Calculated properties

- NaCuGaBO4 [I-4]: HSE06 mean electron effective mass 0.39 electron masses
- K₂PbSeTe [P2₁/m]: rev-vdW-DF2 mean electron effective mass 0.36 electron masses
- GeSn₂S₅Se [P3m1]: mTASK mean electron effective mass 0.47 electron masses
- Zn₃S₂Te [I4̄m2]: r2SCAN mean electron effective mass 0.17 electron masses
- CsAgSeF₆ [P312]: TASK mean electron effective mass 2.75 electron masses
- BaGa₂O₄ [I4₁/a]: PBEsol mean electron effective mass 0.31 electron masses
- Cd₄MgSe₄Te [Imm2]: PBEsol mean electron effective mass 0.08 electron masses
- ordered Sn₀.₃₇₅Si₀.₆₂₅ [P4̄3m]: LDA (remark: doubtful) mean electron effective mass 0.17 electron masses